{"compound": "KRhF6", "space_group": "R-3m", "method": "SevenNet-l3i5 (machine-learned potential)", "arithmetic mean of the Voigt and Reuss shear moduli [GPa]": 3.27, "Young's modulus (Voigt–Reuss–Hill average) [GPa]": 9.18, "elastic stiffness constant C11 [GPa]": 24.26, "elastic stiffness constant C12 [GPa]": 15.05, "elastic stiffness constant C13 [GPa]": 7.98, "elastic stiffness constant C33 [GPa]": 30.49}
{"compound": "lutetium oxide (Lu2O3)", "space_group": "R-3c", "system": "(0001) surface, film 9.8 angstroms in thickness", "method": "N12", "valence band maximum below the vacuum level [eV]": 3.34}
{"compound": "Rb2OsF6", "space_group": "Fm-3m", "system": "neutral osmium vacancy (V_{Os}), relative to the pure elements, supercell of 36 atoms", "method": "SevenNet-l3i5 (machine-learned potential)", "E_form [eV]": 6.01}
{"compound": "Pt3AgCu2Al2", "space_group": "Pmmm", "system": "palladium atom occupying a copper lattice site (Pd_{Cu}), 1/8 substitution", "method": "r²SCAN", "substitution energy E_sub [eV]": -0.32}